First-principles data

NaGaNb(PO4)3 (R3c, #161) / r2SCAN meta-GGA / me* in the ab plane: 6.0 m₀ / effective electron mass in the c direction: 5.7 m₀
Cs2SrCaAs2 (P-4m2) / r2SCAN+rVV10 / me* in the ab plane: 0.28 m₀ / effective electron mass in the c direction: 0.39 m₀
KScSe2 (R-3m, #166) / r2SCAN+rVV10 / me* in the ab plane: 0.61 m₀ / effective electron mass in the c direction: 1.1 m₀
CsPrHgSe3 (Cmcm, #63) / r2SCAN+rVV10 / electron effective mass me* along the a direction: 0.25 m₀ / effective electron mass in the c direction: 0.25 m₀ / me*[010]: 0.44 m₀
calcium monophosphide (P-6m2, #187) / r2SCAN meta-GGA / me* in the ab plane: 1.8 m₀ / effective electron mass in the c direction: 0.10 m₀
NaSbI4 (C2/m, #12) / r2SCAN+rVV10 / me*[010]: 0.18 m₀ / electron mass 28° off the [101] direction: 0.47 m₀ / electron mass 13° off the [10−1] direction: 2.3 m₀
Rb3KAg2P2 (Pm, #6) / r2SCAN+rVV10 / me*[010]: 0.22 m₀ / electron mass 7° off the [10−1] direction: 0.63 m₀ / electron mass 6° off the [101] direction: 0.86 m₀
NiFe5O8 (C2/m) / r2SCAN+U / me*[010]: 1.1 m₀ / electron effective mass me* at 2° from c: 3.8 m₀ / electron effective mass m* along a direction tilted 2° from the reciprocal axis a*: 18 m₀